HSE06 on r²SCAN geometries run on a-InGaZnO4 cooled at a rate of 270 × 10¹² K/s, Ga atom (neighbours O at 1.83, 1.83 and 1.84 Å; H at 1.64 Å; nearest metal Zn at 2.93 Å; 1.64 Å from the defect) at an O vacancy holding one H (charge +1; as H on metal; the missing O was bonded to 1 Ga and 3 Zn; nearest metals Ga at 1.8 Å, Zn at 2.1 Å, Zn at 2.3 Å, Zn at 2.8 Å and Zn at 2.9 Å) (remark: such values missed their lab check; a learned potential made the glass; the sign means little, as η is near 1) finished: ⁷¹Ga C_Q = 10.8 MHz, electric field gradient asymmetry parameter = 0.88